First-principles data

slab of N-terminated rocksalt TaN(111) (7 atomic layers) sandwiched between two C11b MoSi₂(110) electrodes, stack listed bottom to top, 3:7:3 surface unit cells, maximum strain 3.3%, twist between close-packed rows of successive crystals 19° then 19° | LAK + Landauer transport (remark: the same calculation in r2SCAN missed its lab check on sharp joins of pure metals; an idealized interface; a layer is distorted or partly rebuilt; sensitive to the cell, as the crystal has few channels; tunneling, so only an order of magnitude) | specific resistance: 1830 fΩ m² | mean electron reflection probability: 99.5 % | Landauer conductance per area: 0.0005439 ×10¹⁵ S/m²
(101)-oriented alpha-cristobalite SiO₂ with 4.9 Q3 Si-OH surface sites per nm², band of the torsion of OH bonded to Zr (one mode per cell) at the reacting site before the step Zr-O-H* + Hf(NMe2)4 → Zr-O-Hf(NMe2)3* + HNMe2 (earlier: ZrCl4 binds at O-H and loses Cl as HCl, then H2O replaces the grafted group's Cl with OH, releasing HCl (three times)), slab model with a cell area of 1.6 nm² | r²SCAN+rVV10 (remark: such values missed their lab check in r2SCAN+rVV10; less sure, as it couples to atoms that were held) | harmonic wavenumber: 440 cm-1 | harmonic wavenumber with D in place of H: 330 cm-1
Ta(NtBu)(NEt2)3 adsorbed on chlorinated monoclinic HfO2(-111), with 2.3 terminal Cl and 6.9 bridging Cl per nm², coverage 0.57 × 10¹⁴ cm⁻², molecular state | rev-vdW-DF2//r²SCAN+rVV10 (remark: not checked against measurements) | adsorption energy (negative if bound): -0.88 eV
fluorinated wurtzite ZnO(10-10), with 11.9 F per nm², ligand transfer F* + B(NMe2)3 → NMe2* + BF(NMe2)2, which hands NMe2 to a top Zn atom (originally bonded to 4 F and 1 O), 1.34 nm² cell | transition-state theory on HSE06-D3(BJ)//r²SCAN+rVV10 (remark: r2SCAN+rVV10 missed its lab check on barriers; a structure isn't fully relaxed; its electronic state is in doubt; other bonds change too; the path was followed in a higher electronic state; the surface is metastable, as it has a lower form) | log10 of the rate constant of crossing the barrier in s⁻¹ (from the adsorbed state, 150 °C): 0.6 | log10 of the rate constant of crossing the barrier in s⁻¹ (from the adsorbed state, 250 °C): 2.8 | log10 of the rate constant of crossing the barrier in s⁻¹ (from the adsorbed state, 350 °C): 4.2